Simulation summary

With r²SCAN+U, we obtain for HfMoO₄ (Cmmm) (remark: without LO-TO splitting) a highest optical phonon frequency at Γ of 792 cm^-1.